DFT results

* reaction Rh(cod)(Cp)* → Rh(cod)* + (Cp)* on Rh(211) precovered with 7.9 NH per nm², 1.78 nm² cell, cod: 1,5-cyclooctadiene: harmonic transition-state theory on optB88-vdW//rev-vdW-DF2 (remark: the same calculation in rev-vdW-DF2 missed its lab check on clean surfaces' barriers; may be too fast, as any rise to the separated fragments isn't counted) log10 of the forward rate constant in s⁻¹ (200 °C) -9.4, log10 of the forward rate constant in s⁻¹ (300 °C) -5.6, log10 of the forward rate constant in s⁻¹ (400 °C) -3.0, log10 of the reaction probability per collision from the gas (300 °C, if the layer doesn't block it) -13.2
* the reaction (CH3)2NNH2* → CH3N(CH2)NH2* + H* on Ru(0001) precovered with 2.0 CH2CHCHCH2 per nm², 1.02 nm² cell: harmonic transition-state theory on rev-vdW-DF2 (remark: this method missed its lab check on clean surfaces' barriers; may be too fast, as any rise to the separated fragments isn't counted) log10 of the forward rate constant in s⁻¹ (200 °C) 7.9, log10 of the forward rate constant in s⁻¹ (300 °C) 8.7, log10 of the forward rate constant in s⁻¹ (400 °C) 9.3
* Mo(C₆H₆)₂* → Mo(cyclo[CCHCHCHCHCH])(C₆H₆)* + H* on Mo(321) with 6.6 CO per nm² already adsorbed, surface cell area 1.67 nm²: harmonic transition-state theory on r2SCAN+rVV10//rev-vdW-DF2 (remark: the same calculation in rev-vdW-DF2 missed its lab check on clean surfaces' barriers; a bond is so stretched that an adsorbate may be little more than its pieces; may be too fast, as any rise to the separated fragments isn't counted) log10 of the forward rate constant in s⁻¹ (200 °C) 5.9, log10 of the forward rate constant in s⁻¹ (300 °C) 7.3, log10 of the forward rate constant in s⁻¹ (400 °C) 8.2
* the reaction Ir(C2H4)2(Cp)* → Ir(C2H4)(Cp)* + C2H4* on Ir(111) precovered with 3.7 NH per nm², 1.61 nm² cell: harmonic transition-state theory on r2SCAN+rVV10//rev-vdW-DF2 (remark: the same calculation in rev-vdW-DF2 missed its lab check on clean surfaces' barriers; the layer has a lower arrangement that the search missed; the search may have missed a lower arrangement of the layer; a lower path, on which other bonds change too, may exist; DFT didn't follow the whole path; may be too fast, as any rise to the separated fragments isn't counted) log10 of the forward rate constant in s⁻¹ (200 °C) -6.8, log10 of the forward rate constant in s⁻¹ (300 °C) -3.6, log10 of the forward rate constant in s⁻¹ (400 °C) -1.3, log10 of the reaction probability per collision from the gas (300 °C, if the layer doesn't block it) -11.7
* dissociation of adsorbed COH into adsorbed CO and H on the Al/Ru-terminated RuAl(110) surface: harmonic transition-state theory on rev-vdW-DF2 (remark: this method missed its lab check on barriers) log10 of the forward rate constant in s⁻¹ (200 °C) 5.7, log10 of the forward rate constant in s⁻¹ (300 °C) 7.0, log10 of the forward rate constant in s⁻¹ (400 °C) 7.9, log10 of the backward rate constant in s⁻¹ (300 °C, per site at unit coverages) -3.9